DFT results

Task: estimate the r²SCAN result for hexagonal ThAuSi (thorium gold silicide) (No. 187).
Answer: formation enthalpy -0.85 eV/atom

Task: estimate the r²SCAN result for monoclinic OsN2F3 (No. 15).
Answer: formation enthalpy -1.08 eV/atom

Q: What does r²SCAN+U give for orthorhombic Cu3Mn3O8 (copper manganese oxide) (No. 44)?
A: The formation enthalpy is -1.44 eV/atom.

Task: estimate the r²SCAN result for tetragonal Ag4IrO4 (silver iridium oxide) (No. 97).
Answer: formation enthalpy -0.27 eV/atom

Q: What does r²SCAN give for VRhGe (Pnma)?
A: The formation enthalpy is -0.53 eV/atom.

Q: What does PBE give for orthorhombic ScTa2B4 (scandium tantalum boride) (No. 71)?
A: The formation enthalpy is -0.84 eV/atom.

Q: What does PBE give for SrNi2B2C (I4/mmm)?
A: The formation enthalpy is -0.24 eV/atom.

Q: What does r²SCAN give for cubic Ba8Rh7 intermetallic (No. 221)?
A: The formation enthalpy is 0.03 eV/atom.